First-principles data

We ran TASK on r²SCAN geometries on α-Ga2O3 (R-3c) with Si/(Si+Ga) = 6.25% (2.6×10²¹ cm⁻³) (periodic array of neutral dopants, at the undoped r2SCAN lattice, no spin-orbit coupling) (remark: the same calculation in HSE06 missed its lab check) and found that its calculated change in the gap between the host-like VBM and CBM on doping is -0.161 eV. We ran LAK on r²SCAN geometries on AlN (space group P63mc) doped with 1.3×10²¹ cm⁻³ S (2.78% of the N sublattice) (periodic array of neutral dopants, at the undoped r2SCAN lattice, site symmetry m, no spin-orbit coupling) (remark: not checked against measurements; other states lie between the host-like edges) and found that its calculated change in the gap between the host-like VBM and CBM on doping is 0.062 eV.